Computed values

Task: estimate the r²SCAN result for Ru9Ni (P-6m2) (-3.6% biaxial strain in the (0001) plane, other dimensions held).
Answer: average nearest-neighbour interatomic distance 2.574 Å, smallest first-neighbour distance of nickel 2.520 Å and distance from Ni to its farthest first-shell neighbor 2.602 Å

Task: estimate the HSE result for triclinic InLi2SScSe3 (P1) (in the unit cell of Li2InAlSSe3).
Answer: average nearest-neighbour interatomic distance 2.432 Å and Sc-site bond length averaged over the 4 nearest neighbours 2.512 Å

Q: What does r²SCAN give for monoclinic As3CaW (C2/m) (in the unit cell of BaWAs3)?
A: The average nearest-neighbour interatomic distance is 2.566 Å and the Ca-site bond length averaged over the 13 nearest neighbours is 3.534 Å.

Task: estimate the r²SCAN result for hexagonal diamond Si (P63/mmc) (-3.6% biaxial strain in the (11-20) plane, other dimensions held).
Answer: average nearest-neighbour interatomic distance 2.289 Å, smallest first-neighbour distance of silicon 2.289 Å and distance from Si to its farthest first-shell neighbor 2.307 Å